We ran r2SCAN on the a-HfSiO4–crystalline AuTa interface, with 7 O/nm² at the interface (remark: a learned potential made the glass) and found that its separated-electrode WF is 5.562 eV and its ideal work of separation with unrelaxed surfaces is 1.847 J/m^2.
We ran r2SCAN+rVV10 on nickel (111) bonded to zinc fluoride (100) and found that its interlayer distance at the interface is 1.98 Å.
When CrB-type nickel monoboride (010)/orthorhombic Ba2ZnAs2 (010) is calculated with r2SCAN+rVV10 (remark: this method failed a lab check: work of separation), the W_sep is 1.08 J/m^2.
When Sb in place of Ge or Si at the interface of Ge on Si(111) (1.95×10¹⁴ per cm²) is calculated with HSE06, the interface segregation energy E_seg with respect to bulk Si is 0.03 eV, the interface segregation energy E_seg with respect to bulk Ge is -0.24 eV and the solute energy difference (germanium interior minus silicon interior) is 0.27 eV.
We ran r2SCAN+rVV10 with HSE06 band edges on tetragonal yttrium tetraboride (100)/hexagonal scandium oxysulfide (0001) (remark: this method failed a lab check: a barrier's change between two metals on one substrate) and found that its n-type SBH is 0.89 eV and its p-type SBH is 2.35 eV.
We ran r2SCAN+rVV10 with HSE06 band edges on the cubic gallium phosphide (110)/hafnium oxide (010) [Pbca] interface and found that its valence band lineup (GaP measured from HfO2) is 3.49 eV and its conduction band lineup (GaP measured from HfO2) is -0.31 eV.
We ran r2SCAN with HSE06 band edges on the interface between PdIn and InAlP2 (001) (remark: this method failed a lab check: a barrier's change between two contacts on one III–V crystal; this method failed a lab check: a barrier's change between two nitrides or other such compounds on Si or Ge) and found that its n-type SBH is 1.28 eV and its p-type SBH is 0.95 eV.
When the interface between ScPt3 and gallium nitride (0001) is calculated with r2SCAN with HSE06 band edges (remark: this method failed its lab check), the n-type SBH is 1.54 eV and the p-type SBH is 1.62 eV.